Q: What does HISS give for MgScSe2 [R-3m, no. 166]?
A: The density of states within about 0.2 eV of the Fermi level is 0.387 states/eV per atom and the mean Fermi velocity is 5.116 10⁵ m/s.

Q: What does LDA (VWN) give for AgAlO2 [P63/mmc]?
A: The energy relative to the R-3m structure is 0.00 meV/atom.

Task: estimate the DFT-LDA result for Rb2MoO2S2 [C2/c, no. 15].
Answer: calculated band gap 2.25 eV

Task: estimate the optB88-vdW result for AlB2-type BaGa2.
Answer: volume 28.9 Å³ per atom

Q: What does PBEsol+D3 give for AgAuS2 [C2/m, no. 12] (+1% uniaxial strain along [100])?
A: The density of states within about 0.2 eV of the Fermi level is 0.126 states/eV per atom.

Task: estimate the mBEEF result for LuSbTe [I4/mmm, no. 139].
Answer: volume 26.5 Å³ per atom

Task: estimate the r2SCAN meta-GGA result for Sc2Te3 [C2/c, no. 15].
Answer: shear modulus (Hill average) 28.17 GPa, Young's modulus (Hill average) 68.86 GPa, Poisson's ratio (Hill average) 0.222, longitudinal speed of sound in a polycrystal 3.908 km/s and transverse speed of sound in a polycrystal 2.335 km/s

Q: What does r²SCAN+SOC give for Ti2PdSb3 [P-4m2, no. 115] (on the lattice of Hf2PdSb3)?
A: The density of states within about 0.2 eV of the Fermi level is 0.657 states/eV per atom.